Calculated properties

An ordered monolayer of the phosphonic acid C2H7O3P (R-PO(OH)2 → RPO3H* + ½ H2, R = ethyl) on adsorbate-free W(110) surface (molecular coverage 4.04 nm⁻², 2 per periodic cell) was studied in rev-vdW-DF2, where its mean number of adsorbate–substrate bonds equals 3 per molecule and its average O–W bond length (molecule–surface) equals 2.28 Å.
An ordered monolayer of the aminosilane C10H12F5NSi (O-H* + R-SiMe2(NMe2) → O-SiMe2R* + HNMe2, R = pentafluorophenyl) on α-cristobalite SiO<sub>2</sub>(101) with 4.9 Q³ silanols per nm² (molecular coverage 2.45 nm⁻², 2 per periodic cell) was studied in rev-vdW-DF2, where its mean number of adsorbate–substrate bonds equals 1 per molecule and its average Si–O bond length (molecule–surface) equals 1.67 Å.
Within rev-vdW-DF2, an ordered monolayer of the phosphonic acid C2H7O3P (R-PO(OH)2 → RPO3H* + H*, R = ethyl, H* on a surface anion) on clean alpha-Al<sub>2</sub>O<sub>3</sub> (0001) (molecular coverage 2.56 nm⁻², 1 per periodic cell) (remark: protons moved, so the layer isn't quite the equation's product; includes a rearrangement of the surface) is found to have a mean number of adsorbate–substrate bonds of 3 per molecule and an average O–Al bond length (molecule–surface) of 1.82 Å.
Within rev-vdW-DF2, an ordered monolayer of the thiol C7H8S (R-SH → RS* + ½ H2, R = benzyl) on bare Cu(111) (4.55 molecules per nm², 2 per cell) (remark: without the metal adatoms that real thiolates bind) is found to have a mean number of adsorbate–substrate bonds of 3 per molecule and an average S–Cu bond length (molecule–surface) of 2.46 Å.
Within rev-vdW-DF2, an ordered monolayer of the thiol C6H6S (R-SH → RS* + ½ H2, R = phenyl) on bare TiN(100) (4.48 molecules per nm², 2 per cell) is found to have a mean number of adsorbate–substrate bonds of 2 per molecule and an average S–Ti bond length (molecule–surface) of 2.61 Å.
An ordered monolayer of the phosphonic acid C12H11O3P (R-PO(OH)2 → RPO3H* + ½ H2, R = biphenyl-4-yl) on adsorbate-free Mo(110) surface (molecular coverage 3.58 nm⁻², 1 per periodic cell) was studied in rev-vdW-DF2, where its mean number of adsorbate–substrate bonds equals 3 per molecule and its average O–Mo bond length (molecule–surface) equals 2.27 Å.
An ordered monolayer of the thiol C2H6S (R-SH → RS* + ½ H2, R = ethyl) on adsorbate-free Au(111) surface (molecular coverage 4.58 nm⁻², 1 per periodic cell) was studied in rev-vdW-DF2 (remark: without the metal adatoms that real thiolates bind; without the herringbone reconstruction), where its mean number of adsorbate–substrate bonds equals 2 per molecule and its average S–Au bond length (molecule–surface) equals 2.47 Å.
An ordered monolayer of the thiol C6HF5S (R-SH → RS* + H*, R = pentafluorophenyl, H* on a surface anion) on bare monoclinic HfO2(-111) (2.29 molecules per nm², 1 per cell) was studied in rev-vdW-DF2, where its mean number of adsorbate–substrate bonds equals 3 per molecule, its average S–Hf bond length (molecule–surface) equals 2.76 Å and its length of the bond between the molecule's fluorine atom and the surface hafnium atom equals 2.73 Å.